{"compound": "tetragonal ZnSn₃O₄", "space_group": "I4mm", "system": "nanosheet, 2 layers", "method": "LDA", "remark": "doubtful", "VBM depth below vacuum [eV]": 5.10}
{"compound": "beta-gallium sesquioxide", "space_group": "C2/m", "system": "(100) surface, 18.2 Å film", "method": "PBE0@PBE", "VBM depth below vacuum [eV]": 8.79}
{"compound": "tetragonal CuAl₃", "space_group": "P4/mmm", "system": "In replacing Al (next to 12 Al), 1 in 24", "method": "PBEsol", "DOS within ~0.4 eV of EF [states/eV per atom]": 0.346}
{"compound": "tetragonal CuO (copper monoxide)", "space_group": "P4₂/mmc", "system": "(101) surface, 5.0 Å film", "method": "PBE", "remark": "doubtful: it includes the strain energy of another functional's geometry", "E_surf [J/m²]": 0.80}
{"compound": "Sb2Se2Te", "space_group": "R3m", "system": "sheet, 1 layer", "method": "PBE+D3(BJ)", "mean nearest-neighbour distance [angstrom]": 2.900, "separation of the outermost nuclei along the surface normal [angstrom]": 6.981, "lattice parameter along the a axis [angstrom]": 4.075}
{"compound": "zinc blende gallium bismide", "system": "(110) surface, 6.7 Å film", "method": "PBE", "remark": "doubtful", "work function φ [eV]": 4.18}
{"compound": "cubic Mg₂OsH₆", "space_group": "Fm3̄m", "system": "(111) surface, 15.3 Å film", "method": "SevenNet-0+D3(BJ) (machine-learned potential)", "E_surf [J/m²]": 0.71}
{"compound": "hexagonal WHfS₂Te₂", "space_group": "P6̄m2", "system": "neutral S vacancy, 24-atom cell", "method": "PBE", "DOS within ~0.4 eV of EF [states/eV per atom]": 0.321}
{"compound": "orthorhombic HfW₂TiO₈", "space_group": "Cmmm", "system": "(010) surface, 3.4 Å film", "method": "PBEsol", "E_surf [J/m²]": 1.36}
{"compound": "rhombohedral ScSbSe₂Te", "space_group": "R3m", "system": "nanosheet, 1 layer", "method": "PBE+D3(BJ)", "mean nearest-neighbour distance [angstrom]": 2.805, "separation of the outermost nuclei along the surface normal [angstrom]": 6.774, "lattice parameter along the a axis [angstrom]": 3.990}
{"compound": "A15 Mo₃Ga", "space_group": "Pm3̄n", "system": "Zn replacing Ga, 1 in 8", "method": "PBE", "DOS within ~0.4 eV of EF [states/eV per atom]": 0.435}
{"compound": "orthorhombic MgZn₇O₈", "space_group": "Amm2", "system": "Al replacing Zn (site 3 of 4), 1 in 14", "method": "PBEsol", "lattice parameter along the a axis [angstrom]": 3.223, "cell length b [angstrom]": 12.87, "cell length c [angstrom]": 9.084, "mean dopant–neighbour distance over the 4 closest atoms [angstrom]": 1.803, "change in average atomic volume [%]": -0.056}